cubic HfMgPtZn (space group F-43m) (pressure: 15 GPa) was studied in WC, where its lowest zone-center optical phonon frequency (negative if imaginary) equals 126.4 cm-1. Within rVV10, rhombohedral Ge3O6Sn (space group R3) is found to have a lowest zone-center optical phonon frequency (negative if imaginary) of 123.2 cm-1. cubic Rh7W (space group Fm-3m) was studied in GGA-PBEsol, where its lowest zone-center optical phonon frequency (negative if imaginary) equals 95.99 cm-1, its electron-phonon coupling strength λ equals 0.319 and its electronic mean free path ℓ at 300 K equals 7.988 nm. tetragonal Al2TiV (space group I4/mmm) was studied in r²SCAN, where its lowest zone-center optical phonon frequency (negative if imaginary) equals 165.2 cm-1, its 300 K lattice-scattering resistivity in the basal plane equals 18.27 micro-ohm cm, its 300 K lattice-scattering resistivity along c equals 20.79 micro-ohm cm, its electron-phonon coupling strength λ equals 0.336 and its electronic mean free path ℓ at 300 K equals 7.087 nm. Within GGA-PBEsol, rhombohedral AlAs3Ga3P (space group R3m) (at the lattice parameters of In3AlPAs3) is found to have a lowest zone-center optical phonon frequency (negative if imaginary) of 51.16 cm-1. MnGe4S2Se3 (space group R3m) was studied in r²SCAN (remark: not the ground state), where its lowest zone-center optical phonon frequency (negative if imaginary) equals 31.61 cm-1. Within CHGNet 0.3.0 (machine-learned potential), rhombohedral Al3NiW2 (space group R-3m) (uniaxial strain ∥ [0001]: -4.5%) is found to have a lowest zone-center optical phonon frequency (negative if imaginary) of -69.33 cm-1. Within PET-OMAD-S (machine-learned potential), cubic CdO (space group Fm-3m) (-0.75% (110) biaxial strain) is found to have a lowest zone-center optical phonon frequency (negative if imaginary) of 260.0 cm-1. trigonal Au2Cu9Pd (space group P-3m1) was studied in MACE-MPA-0 (machine-learned potential), where its lowest zone-center optical phonon frequency (negative if imaginary) equals 64.65 cm-1. Within DFT-LDA, orthorhombic CsHSn (space group Ama2) ([010]–[100] shear strain: +1.5%) is found to have a lowest zone-center optical phonon frequency (negative if imaginary) of 44.50 cm-1. Within r²SCAN, hexagonal Si3Sn (space group P-6m2) (uniaxial strain ∥ [0001]: +1%) is found to have a lowest zone-center optical phonon frequency (negative if imaginary) of 53.55 cm-1, a κl,avg (300 K) of 43.95 W m⁻¹ K⁻¹, a lattice contribution to the thermal conductivity normal to the c axis at 300 K of 53.37 W m⁻¹ K⁻¹, a c-axis κ_lat at 300 K of 25.14 W m⁻¹ K⁻¹ and a κl,avg (300 K, no isotope scattering) of 49.11 W m⁻¹ K⁻¹. Within HSE, L10 AuCu (space group P4/mmm) (uniaxial strain ∥ [100]: +2%) is found to have a lowest zone-center optical phonon frequency (negative if imaginary) of 130.4 cm-1. tetragonal Al2SiTe (space group I-42d) ([001]–[100] shear strain: +0.75%) was studied in PBE0, where its lowest zone-center optical phonon frequency (negative if imaginary) equals 80.61 cm-1. rhombohedral BaLa2O6Sn (space group R3) was studied in r²SCAN, where its lowest zone-center optical phonon frequency (negative if imaginary) equals 82.84 cm-1, its mean high-frequency relative permittivity equals 4.021, its n∞ (orientational average) equals 2.005 and its ne − no equals -0.070. Within SevenNet-0 (machine-learned potential), tetragonal Hf2N4NbZr (space group P4/mmm) is found to have a lowest zone-center optical phonon frequency (negative if imaginary) of -66.35 cm-1. hexagonal NbSe (space group P6_3/mmc) was studied in DFT-LDA, where its lowest zone-center optical phonon frequency (negative if imaginary) equals 141.7 cm-1.